Computed values

orthorhombic WMoSSe$_3$ [Pmc2$_1$] by MACE-MPA-0+D3(BJ) (machine-learned potential) → lowest optical phonon frequency at Γ (imaginary shown as negative) 21.19 cm-1